Computed values

Q: What does r2SCAN meta-GGA give for Ta21Se4S3 (space group Cm)?
A: The elongation ratio of the Wulff shape is 1.04, the flatness of the Wulff construction is 18.80, the largest {hkl} Wulff area fraction is 91 %, the area-averaged γ of the equilibrium crystal shape (ECS) is 0.25 J/m2 and the equilibrium crystal shape (ECS) sphericity Ψ is 0.31.

Q: What does r2SCAN meta-GGA give for the NbCr2O6(101) surface (space group P42/mnm)?
A: The surface energy is 1.25 J/m2.

Task: estimate the r2SCAN meta-GGA result for Zr6Mg3Li12N14 (space group P-3).
Answer: shear modulus G 112 GPa and modulus of elasticity 264 GPa

Q: What does HSE06 hybrid DFT give for Ca3SnSe4 (space group Cmmm)?
A: The theoretical lowest direct bandgap is 2.41 eV and the theoretical band gap with SOC is 2.37 eV.